Simulation summary

gaseous Y(MeCp), name: (methylcyclopentadienyl)yttrium by r²SCAN-D4//ωB97X-D3(BJ) (remark: not checked against measurements) → first VDE of the corresponding monoanion 0.86 eV
IrCl5(H2O)²⁻ ion in water solution, octahedral coordination, spin singlet by ωB97M-V/SMD//B3LYP-D4 with no outer waters → intrinsic atomic orbital (IAO) charge of the Ir atom 0.94 e, mean IAO charge of the coordinated chlorine atoms -0.62 e, sum of IAO atomic charges over the coordinated water molecule 0.17 e, maximum hydrogen IAO charge 0.426 e
O vacancy near an interface of the HfO2/SiO2/Si(110) stack, site bound to 3 Hf in a-HfO2, 3.5 Å away from interface 2, the first between SiO2 and HfO2 by HSE (remark: one site in one model; one charge is only metastable; the glass itself may hold the carrier; the defect moves or rebonds away from this site; a lower structure may be missing; this method missed its lab check; includes rebonding) → mass-weighted distortion ΔQ (+2/+1) 8.2 amu^½ Å
(001) superlattice composed of the perovskites SrTiO3 and BaZrO3, 1 and 1 cation planes in turn, stress-free, space group Pc, pseudocubic axes a ≤ b, single domain at 0 K and fixed strain by DFT-LDA (remark: the same calculation in r2SCAN+rVV10 missed its lab check; the cell is polar, so this may be a frozen ferroelectric's response; omits the quantum motion that keeps real SrTiO3 non-polar) → lowest principal static k-value 34.5, principal static dielectric constant ε2 (ε1 ≤ ε2 ≤ ε3) 48.5, max. principal static k-value 48.9
cubic molybdenum (Mo) (Im-3m, cubic), isolated [100] nanowire with a diameter of 1.01 nm, made, 16-atom repeat unit by r²SCAN (remark: not checked against measurements) → per-atom excess energy E_exc vs. bulk (0 K) 1.253 eV atom⁻¹, excess energy normalized by the nominal surface area at 0 K 3.22 J m-2
H-terminated Si(110) (apart from the reaction site), band of the Si-H stretch of SiH2 bonded to Cl and Ge (2 modes per cell) at the reacting site before the step SiH2Cl* → SiH* + HCl(g) (at two bonded surface atoms (Ge-SiH2Cl and Ge-H)), computational cell 1.3 nm² in area by rev-vdW-DF2 → average length of the stretching bonds 1.493 Å
gaseous IrF2Cl, name: chlorodifluoroiridium by B2GP-PLYP-D3(BJ)//ωB97X-D3(BJ) (remark: the singlet is spin-contaminated, so the true gap is probably about twice this) → relative electronic energy of the singlet (triplet = 0) 0.36 eV
clean Ru(0001) surface, reaction Ru(EtCp)(NC4H4) → Ru(EtCp)* + NC4H4* (Ru(EtCp)(NC4H4) = (ethylcyclopentadienyl)(pyrrolyl)ruthenium) at a full inhibitor layer of acetylacetone (enol) (bound by Hacac → C5H7O2* + ½ H2; 2.5 per nm²), supercell area 1.57 nm², p_gas = 10 Pa by transition-state theory on rev-vdW-DF2//r²SCAN+rVV10 (remark: not checked against measurements; an unconfirmed saddle; the inhibitors move aside, over an unknown barrier; the top may be a constrained point on the way into the layer; with estimated vibrations) → log k (base 10, k in s⁻¹) for the surface reaction from the adsorbed state at 250 °C -4.6
orthorhombic titanium monosilicide (TiSi) (Pnma, orthorhombic), freestanding 1.3 nm (100) film, 16-atomic-layer slab, Ti-terminated on both sides, unrelaxed spacing of 0.86 Å to the subsurface Si layer by RPBE on rescaled r²SCAN geometries → density of states at the Fermi level 0.371 states/(eV atom)
aqueous cleavage of the Si-O bond of Si(OPO(OH)2)(OSiH3)2-OSiH3 (a cluster model of SiO2) by F⁻, 3 added explicit waters, c(etchant) = 1 mol/L, along the associative path by LC-ωPBE-D3(BJ)/SMD//B3LYP-D4 (remark: this method missed its lab check) → Gibbs energy of activation at 25 °C taken as the largest increase from the reactants or any preceding minimum 26.7 kJ mol⁻¹, common logarithm of the transition-state theory (TST) rate per bond per second in 1 molar etchant at 25 °C 8.1
hexagonal molybdenum monophosphide (MoP) (P-6m2, hexagonal), freestanding 0.65 nm (11-20) film, 4 monolayers, 300 K, transport along [0001] by r²SCAN (remark: not checked against measurements) → ballistic conductance per unit width 4.86 G₀/nm, specific ballistic conductance Gb/A 0.582 ×10¹⁵ S/m², per-area ballistic conductance ratio (G/A)/(G/A)_bulk 0.792, CRTA conductivity divided by the bulk value at identical τ 0.395
Si_3≡C• defect near the interface of SiO2 on the polar faces of 4H-SiC, 0.8 Å into the 4H-SiC from interface 2, the C face, (000-1), of 4H-SiC against SiO2, total charge 0, reaction: C• + H2 → C-H + H by RPBE (remark: one path at one site in one model; the same calculation in HSE06 missed its lab check) → forward energy barrier 0.12 eV
[Hf(HO2)(OH)(H2O)5]²⁺ in aqueous solution, distorted dodecahedral, singlet, ligand bound by 1 O and 1 OH, protonated at coordinated O; ligand, in any protonation state: peroxide by ωB97M-V/SMD//B3LYP-D4 with no outer waters → energy of the highest occupied molecular orbital -10.731 eV, LUMO energy (may be a diffuse state) 0.422 eV, solvation free energy (continuum model) -961.8 kJ mol⁻¹, dipole moment (origin at the center of mass) 5.59 D
tetragonal Al3Ru2 (I4/mmm, tetragonal), Ru_{Al}, Wyckoff site of multiplicity 2 (4/mmm) by r²SCAN + dilute-defect thermodynamics with r²SCAN vibrations (remark: not checked against measurements; uses lower magnetic states in which it wasn't relaxed) → log₁₀ of the thermal-equilibrium defect concentration per lattice site at 400 °C at exact stoichiometry -14.3, base-10 logarithm of the equilibrium number of defects per lattice site at 400 °C in off-stoichiometric material with 0.2 at.% excess aluminum -25.9, base-10 logarithm of the equilibrium number of defects per lattice site at 400 °C in off-stoichiometric material with 0.2 at.% excess ruthenium -2.7
polar Pca2₁ phase of ZrO2 with 25 cat.% Sn, fully relaxed, single Zr24Sn8O64 SQS by HSE06 on r²SCAN+rVV10 geometries (remark: not checked against measurements) → theoretical band-gap energy (counting any defect levels) 5.01 eV
the reaction Si(CH3)3(N(C(CH3)(NCH3))(CH3))* → Me-amd* + Si(CH3)3* on Cu(111), Me-amd: N,N'-dimethylacetamidinate by optB88-vdW//rev-vdW-DF2 (remark: not checked against measurements) → reaction energy relative to isolated adsorbed species, without coadsorbate interactions 0.09 eV
wz-ZnO with a cation-site Mg concentration of 33.3%, (0001) epitaxial film, biaxial strain of +2%, alloy modelled by one Zn32Mg16O48 SQS, spatially uniform P reversal passing through hexagonal BN-like layers by r²SCAN+rVV10 → spontaneous polarization Ps (half the switched charge along c) 72.8 μC cm⁻², average anion displacement relative to the cations 1.052 Å, path-averaged effective charge of an anion -2.05 e
Ce:HfO2 in the antipolar Pbca phase, 6.25 cation% Ce, in-plane lattice fixed to the polar phase's (001) plane at -3% biaxial strain, most stable orientation of this phase, one Hf30Ce2O64 special quasirandom structure by r²SCAN (remark: not checked against measurements) → shortest edge length of the pseudo-cubic unit cell 4.906 Å, intermediate pseudocubic lattice parameter 5.110 Å, longest pseudocubic lattice constant 5.296 Å
bilayer α-In2Se3 with oppositely polarized layers (tetrahedral sides outward) sliding from AbBcA BaCcB into AbBcA CbAaC registry, vertical pressure Pz = 0.5 GPa, site labels in bottom-up order, uppercase anions by optB86b-vdW (remark: not checked against measurements; a layer's own planes slip at some shifts, so it may keep its form only by symmetry; sensitive to the choice of valence shells; a change to the β form may be easier than sliding) → potential energy barrier for sliding one layer over the other 30.17 meV per unit cell, area-normalised energy barrier to interlayer sliding 2.127 meV/Å^2
Zn_W defect in a free-standing 2H-WSe2 monolayer by HSE (remark: a lower bound, as the guest's own compounds aren't counted; not checked against measurements) → formation enthalpy of the neutral defect, ΔHf(q = 0), W-rich, Zn chemical potential set by hcp Zn 4.39 eV, formation enthalpy of the neutral defect, ΔHf(q = 0), Se-rich, Zn chemical potential set by hcp Zn 2.45 eV
monoclinic Zr7P4 (C2/m, monoclinic) by optB88-vdW//rev-vdW-DF2 (remark: not checked against measurements) → ΔGf(200 °C) in the harmonic approximation, relative to solid Zr and black P -1.167 eV atom⁻¹, ΔGf(300 °C) in the harmonic approximation, relative to solid Zr and black P -1.161 eV atom⁻¹, ΔGf(400 °C) in the harmonic approximation, relative to solid Zr and black P -1.155 eV atom⁻¹
cleavage of the In–O bond by aqueous F⁻ in the In(OH)2(H2O)-OIn(OH)2(H2O) cluster model of In2O3, 3 additional explicit water molecules, 1 M etchant, pathway in which the metal first binds the incoming group by ωB97M-V/SMD//B3LYP-D4 (remark: this method missed its lab check; the metal has fewer neighbors than in many solids, so may react far more easily than its film; the metal may hold too few waters; ωB97M-V's barriers on metals are below measured ones; forms with a further bridge, which can be much lower, were left out) → Gibbs energy of activation at 25 °C taken as the largest increase from the reactants or any preceding minimum 31.0 kJ mol⁻¹, common logarithm of the transition-state theory (TST) rate per bond per second in 1 molar etchant at 25 °C 7.4
non-crystalline Si2N2O, reaction Si-N + HBr → Si-Br + H-N of one molecule with one Si-N bond, single representative site, d(Si–N) = 1.75 Å, attacked Si coordination: 2 O + 2 N, leaving N coordination: 3 Si, ∠Si–N–Si = 131° and 132° to the breaking bond by r²SCAN+rVV10 (remark: barely checked against measurements; a learned potential made the glass; probably about 0.2 eV too low, to judge by coupled cluster on molecules) → ETS (vs. free gas + empty glass) 2.95 eV, activation barrier ΔE‡ referenced to the molecule's most stable precursor state at the bond 1.51 eV
the gas-phase dissociative electron attachment e⁻ + Pd(allyl)H → PdH⁻ + allyl by CCSD(T)//ωB97X-D3(BJ) (remark: not checked against measurements) → thermochemical threshold Eth(0 K) 0.99 eV